Simulation summary

Measurements on Sc2O3 (Ia-3) find a formation enthalpy of -1909.9 kJ/mol (298 K). With PBE, we obtain for Gd2S3-type Sc2O3 in Pnma an enthalpy of formation of -3.38 eV per atom.
Calculations on tetragonal TiCoBe2 in I4/mmm with r2SCAN yield an enthalpy of formation of -0.20 eV per atom.
With r2SCAN, we obtain for tetragonal HgZnTe2 in I-42d an enthalpy of formation of -0.38 eV per atom.
With r2SCAN, we obtain for orthorhombic LaCo2SbN in Cmcm an enthalpy of formation of -0.59 eV per atom.
Calculations on orthorhombic CsMn4AsSe3 in Amm2 with r²SCAN+rVV10 yield an enthalpy of formation of -0.90 eV per atom.
With r2SCAN, we obtain for tetragonal CsCoAuAs in P4/nmm an enthalpy of formation of -0.32 eV per atom.
Calculations on trigonal W3SbS4Br in P31m with PBE yield an enthalpy of formation of -0.46 eV per atom.
Calculations on orthorhombic Cs2Cd3GeAs4 in C222 with r²SCAN+rVV10 yield an enthalpy of formation of -0.40 eV per atom.